## F-terminated amorphous Al$_2$O$_3$ (7.2 F nm⁻²), surface Al atom (bonded to F and 3 O; 1.6 Å below the adsorbate-free surface's top heavy atom) beside intact adsorbed AlEt3, at a coverage of 0.90/nm²
HSE06 ΔSCF on r²SCAN+rVV10 geometries results
remark: its lab check passed, but had no case like this; one small patch, and a learned potential made the glass; the surface is metastable, as it has a lower form; partly dissociated, with a bond stretched by over 18%; its calibration, in a metal, may not carry over; a bond of the surface opens
aluminum 2p3/2 ionisation energy referred to the adsorbate-free surface's vacuum level after calibration against a single measured line: 81.14 eV